unpassivated NiO(100) surface, reaction Ni* + 2 Hacac(g) → Ni vacancy holding 2 H + Ni(acac)2(g) at a top Ni atom (originally bonded to 5 O), 1.38 nm² slab cell by RPBE//r2SCAN+rVV10 (remark: r2SCAN+rVV10 missed its lab check on which materials etch; another spin state is close in energy) => energy of the overall reaction per atom removed -0.39 eV
the gas-phase ion-pair formation e⁻ + RuCl2(CO) → RuCl2⁻ + CO⁺ + e⁻ by B2GP-PLYP-D3(BJ)//ωB97X-D3(BJ) (remark: not checked against measurements) => thermochemical threshold at 0 K 12.73 eV